interstitial O at the asymmetric 35.4° grain boundary (1 -4 1)/(-11 -4 5) (Σ27) in fcc Cu, site ranked 30 of 91 from the most stable by a learned potential, 1.23 solute atoms per nm² / r2SCAN meta-GGA (remark: not checked against measurements) / segregation energy from its most stable site in bulk Cu (negative if bound) -0.84 eV